r²SCAN run on Mo3Si in Pm-3n, dissolved Ta, rich limits set by the pure elements or spontaneous vacancies, ignoring other compounds (remark: this method missed its lab check; this route is in doubt) finished: equilibrium activation energy for diffusion by the Mo vacancy mechanism, relative to its most stable site (Mo-rich limit) = 5.53 eV, equilibrium activation energy for diffusion by the Mo vacancy mechanism, relative to its most stable site (Si-rich limit) = 5.09 eV